{"formula": "BeSeO4", "sg": "#82", "case": "in the unit cell of BeSO4", "xc": "DFT (LDA)", "remark": "doubtful", "directional harmonic mean hole mass ⟨1/mh*⟩⁻¹ [m₀]": 2.481}
{"formula": "Pb3Sn2TiO9", "sg": "#6", "case": "-0.8% biaxial strain parallel to (001)", "xc": "AM05", "directional harmonic mean hole mass ⟨1/mh*⟩⁻¹ [m₀]": 0.787}
{"formula": "GaAl3O6", "sg": "#146", "case": "+2.4% biaxial strain in (0001), no Poisson relaxation", "xc": "DFT-PBE", "directional harmonic mean hole mass ⟨1/mh*⟩⁻¹ [m₀]": 1.868, "strain energy per atom [meV per atom]": 17.13, "avg. in-plane stress (+ = tension) [GPa]": 12.43}
{"formula": "MgInAlO4", "sg": "#160", "xc": "WC", "directional harmonic mean hole mass ⟨1/mh*⟩⁻¹ [m₀]": 2.529}
{"formula": "Ge4SSe2Te", "sg": "#6", "case": "uniaxial strain ε = +4.5% along [010]", "xc": "DFT (LDA)", "directional harmonic mean hole mass ⟨1/mh*⟩⁻¹ [m₀]": 0.335}
{"formula": "Cu2GaAlO4", "sg": "P-3m1", "case": "on the lattice of Cu2InAlO4", "xc": "DFT-PBEsol", "remark": "doubtful", "directional harmonic mean hole mass ⟨1/mh*⟩⁻¹ [m₀]": 3.888}
{"formula": "LuNbO4", "sg": "#115", "xc": "PBE+rVV10L", "directional harmonic mean hole mass ⟨1/mh*⟩⁻¹ [m₀]": 1.485}
{"formula": "In2Al3P2As3", "sg": "#44", "case": "in the unit cell of Ga2Al3P2As3", "xc": "revTPSS", "directional harmonic mean hole mass ⟨1/mh*⟩⁻¹ [m₀]": 0.253}
{"formula": "LaNbO4", "sg": "#115", "xc": "DFT-r2SCAN", "directional harmonic mean hole mass ⟨1/mh*⟩⁻¹ [m₀]": 5.985}
{"formula": "Al5P3Sb2", "sg": "#160", "xc": "DFT-r2SCAN", "directional harmonic mean hole mass ⟨1/mh*⟩⁻¹ [m₀]": 0.297}
{"formula": "Bi2Se3", "sg": "Pnma", "case": "-4.5% biaxial strain in the (010) plane", "xc": "rev-vdW-DF2", "remark": "doubtful", "directional harmonic mean hole mass ⟨1/mh*⟩⁻¹ [m₀]": 1.776, "observed": "unstrained Bi2Se3 (R-3m): hole mass = 0.12 m_e"}
{"formula": "WMo3S8", "sg": "Pmm2", "case": "+2% biaxial strain in the (010) plane", "xc": "GFN1-xTB (tight binding)", "remark": "doubtful: it relaxed to a cell whose proportions differ from the given one's by over 8%", "directional harmonic mean hole mass ⟨1/mh*⟩⁻¹ [m₀]": 0.870, "strain energy per atom [meV per atom]": 8.476, "avg. in-plane stress (+ = tension) [GPa]": 3.737}
{"formula": "Zn4GeSiO8", "sg": "#82", "case": "uniaxial strain ε = +1.5% along [001]", "xc": "DFT-PBEsol", "directional harmonic mean hole mass ⟨1/mh*⟩⁻¹ [m₀]": 2.895, "strain energy per atom [meV per atom]": 0.481, "uniaxial stress (tension positive) [GPa]": 1.087}
{"formula": "BaPbHf2O6", "sg": "#123", "xc": "WC", "remark": "doubtful", "directional harmonic mean hole mass ⟨1/mh*⟩⁻¹ [m₀]": 1.520}
{"formula": "RbAu3S2", "sg": "#12", "case": "-2.25% strain along the [010] axis, no transverse cell relaxation", "xc": "DFT-PBE", "remark": "doubtful", "directional harmonic mean hole mass ⟨1/mh*⟩⁻¹ [m₀]": 0.370}
{"formula": "Na2CuClBr2", "sg": "#156", "xc": "DFT-PBE", "directional harmonic mean hole mass ⟨1/mh*⟩⁻¹ [m₀]": 2.366}
{"formula": "Sc7InN8", "sg": "C2/m", "case": "-0.5% biaxial strain in the (010) plane", "xc": "DFT-PBE", "directional harmonic mean hole mass ⟨1/mh*⟩⁻¹ [m₀]": 0.427, "strain energy per atom [meV per atom]": 0.796, "avg. in-plane stress (+ = tension) [GPa]": -2.227}
{"formula": "Ga4Te2SeS", "sg": "#156", "xc": "PBE+D3(BJ)", "directional harmonic mean hole mass ⟨1/mh*⟩⁻¹ [m₀]": 0.262}
{"formula": "In4Al4NP7", "sg": "#8", "xc": "LAK", "directional harmonic mean hole mass ⟨1/mh*⟩⁻¹ [m₀]": 0.345}
{"formula": "cubic CsPbF3", "sg": "#221", "xc": "r2SCAN+D3(BJ)", "remark": "doubtful", "directional harmonic mean hole mass ⟨1/mh*⟩⁻¹ [m₀]": 0.357}
{"formula": "GaAl5As6", "sg": "#25", "case": "uniaxial strain ε = +2% along [010]", "xc": "DFT (LDA)", "directional harmonic mean hole mass ⟨1/mh*⟩⁻¹ [m₀]": 0.193}
{"formula": "GeSi2N4", "sg": "#6", "case": "uniaxial strain ε = +1.5% along [100]", "xc": "DFT-PBEsol", "directional harmonic mean hole mass ⟨1/mh*⟩⁻¹ [m₀]": 1.176, "strain energy per atom [meV per atom]": 1.996, "uniaxial stress (tension positive) [GPa]": 3.996}
{"formula": "Te2V2O9", "sg": "#43", "case": "+1% biaxial strain parallel to (001)", "xc": "DFT-PBE", "remark": "doubtful", "directional harmonic mean hole mass ⟨1/mh*⟩⁻¹ [m₀]": 3.034}
{"formula": "Mo2SSe3", "sg": "#156", "case": "-1% biaxial strain parallel to (0001)", "xc": "r2SCAN+D3(BJ)", "directional harmonic mean hole mass ⟨1/mh*⟩⁻¹ [m₀]": 0.947, "strain energy per atom [meV per atom]": 3.361, "avg. in-plane stress (+ = tension) [GPa]": -2.554}
{"formula": "SiO2", "sg": "#33", "case": "sheared by +2.25% between the [100] and [010] axes", "xc": "DFT-PBE", "remark": "doubtful", "directional harmonic mean hole mass ⟨1/mh*⟩⁻¹ [m₀]": 2.357}
{"formula": "Bi4NO4I", "sg": "#12", "xc": "DFT-PBEsol", "directional harmonic mean hole mass ⟨1/mh*⟩⁻¹ [m₀]": 1.026}
{"formula": "K2Zn3P2Br2", "sg": "#46", "case": "sheared by +1.5% between the [001] and [100] axes", "xc": "RPBE", "directional harmonic mean hole mass ⟨1/mh*⟩⁻¹ [m₀]": 1.199}
{"formula": "In6P5As", "sg": "C222", "xc": "DFT-PBEsol", "directional harmonic mean hole mass ⟨1/mh*⟩⁻¹ [m₀]": 0.082}
{"formula": "realgar (AsS)", "case": "sheared by +5.4% between the [010] and [001] axes", "xc": "DFT (LDA)", "directional harmonic mean hole mass ⟨1/mh*⟩⁻¹ [m₀]": 1.191}
{"formula": "InAlO3", "sg": "R3c", "xc": "PBE+D3(BJ)", "remark": "doubtful", "directional harmonic mean hole mass ⟨1/mh*⟩⁻¹ [m₀]": 2.660}
{"formula": "CdZnSSe", "sg": "P3m1", "xc": "DFT-PBE", "directional harmonic mean hole mass ⟨1/mh*⟩⁻¹ [m₀]": 0.295}
{"formula": "HfZrGe2O8", "sg": "#8", "xc": "DFT-r2SCAN", "directional harmonic mean hole mass ⟨1/mh*⟩⁻¹ [m₀]": 2.849}